First-principles data

[HSE] PdTeO₃ (P2₁/m), nitrogen-on-oxygen substitution (N_O) (3-fold site), sublattice concentration 1/18: computed largest gap near EF = 1.518 eV, computed HOMO-LUMO gap = 1.518 eV, net spin magnetic moment per cell = 1 Bohr magnetons, largest local spin magnetic moment μ_spin = 0.467 Bohr magnetons
[r2SCAN0] Cd₄HgS₃Se₂ (Cm), zinc-on-cadmium substitution (Zn_Cd) (next to 4 Se), sublattice concentration 1/12: computed largest gap near EF = 2.234 eV, computed HOMO-LUMO gap = 2.234 eV
[HISS+SOC] SbP (P1̄), isolated sheet, thickness of 2 layers (remark: doubtful): workfunction = 4.6 eV
[HSE] Ruddlesden–Popper NaPrTiO₄(100), 3.7 Å thick: computed band gap = 3.1 eV